DD-RSH-CAM gives Si on Sr's site in cubic SrTiO3 (Pm-3m) (remark: the perfect host is probably unstable at 0 K) a distance from the Si atom to its nearest neighbour, O (charge +2) of 1.63 Å, a displacement of the Si atom from the lattice site (charge +2) of 1.35 Å, a distance from the Si atom to its nearest neighbour, O (charge 0) of 1.80 Å and a displacement of the Si atom from the lattice site (charge 0) of 0.97 Å.

r2SCAN meta-GGA predicts that a Si-on-Hf substitution in HfZrO4 (Cmmm, orthorhombic) (remark: this charge state isn't settled) has a distance from the Si atom to its nearest neighbour, O (charge +3) of 1.67 Å, a displacement of the Si atom from the lattice site (charge +3) of 0.36 Å, a distance from the Si atom to its nearest neighbour, O (charge +1) of 1.80 Å, a displacement of the Si atom from the lattice site (charge +1) of 0.10 Å, a distance from the Si atom to its nearest neighbour, O (charge -2) of 1.79 Å and a displacement of the Si atom from the lattice site (charge -2) of 0.01 Å.

HSE06 hybrid DFT predicts that Si in an interstitial position in o-HfO2 (Pca21, orthorhombic) has a distance from the Si atom to its nearest neighbour, O (charge +4) of 1.76 Å, a distance from the Si atom to its nearest neighbour, O (charge +2) of 1.66 Å, a distance from the Si atom to its nearest neighbour, O (charge 0) of 1.71 Å and a distance from the Si atom to its nearest neighbour, O (charge -2) of 1.76 Å.

DD-RSH-CAM predicts that Si in an interstitial position in ZrO2 (P42/nmc, tetragonal) (remark: the guest may have taken a host atom's site) has a distance from the Si atom to its nearest neighbour, O (charge 0) of 1.66 Å.

r2SCAN meta-GGA predicts that a Si-on-O substitution in B-Ta2O5 (on the 4e site with 2 Ta neighbours at a mean 1.91 Å) has a distance from the Si atom to its nearest neighbour, O (charge +6) of 1.74 Å, a displacement of the Si atom from the lattice site (charge +6) of 1.93 Å, a distance from the Si atom to its nearest neighbour, O (charge +4) of 1.71 Å, a displacement of the Si atom from the lattice site (charge +4) of 2.12 Å, a distance from the Si atom to its nearest neighbour, O (charge +2) of 1.70 Å and a displacement of the Si atom from the lattice site (charge +2) of 1.90 Å.